When the (010) surface of FeB4 (Pnnm) (10.5 Å film) is calculated with GGA-PBEsol, the work function φ is 5.85 eV. When the (110) surface of RuCuAl3 (I4mm) (8.8 Å film) is calculated with GGA-PBEsol, the work function φ is 4.51 eV. We ran DFT-LDA on Cu2AgMg (1 0 0) (I-4m2) (thickness t = 9.6 Å) and found that its work function φ is 4.24 eV. We ran PBEsol+SOC on a (001)-oriented film of PtCo2 (approximately 11 Å thick) and found that its work function φ is 5.14 eV.